{"compound": "BaAl2S4", "space_group": "I422", "method": "DFT-r2SCAN", "cell volume per atom [Å^3/atom]": 25.7}